Calculated properties

formula	symmetry	functional	volume [A^3/atom]
Cd4S3Se	Pmmm	DFT-PBEsol	20
AgNiMg2	Fm-3m	DFT-r2SCAN	16